DFT results

Calculations on the reaction C6H13S* → C6H13* + S* at a full inhibitor layer of hexanethiol (bound by HexSH → C6H13S* + ½ H2; 5.7 per nm²) on bare (0001) face of ruthenium (1.57 nm² supercell) with transition-state theory on rev-vdW-DF2//r2SCAN+rVV10 (remark: r2SCAN+rVV10 missed its lab check on layers' densities and losses; the products may lie far above their lowest places) yield a base-10 logarithm of the reverse rate coefficient in s⁻¹ at 250 °C of 10.5.